formula, space group, case, theory, theoretical energy gap [eV]
C18H22Al2O4Se2, P-1, at 3 GPa, TASK, 4.14